GeSbSe3 (R-3, rhombohedral) by rVV10 (remark: without LO-TO splitting) => highest optical phonon frequency at Γ 294 cm-1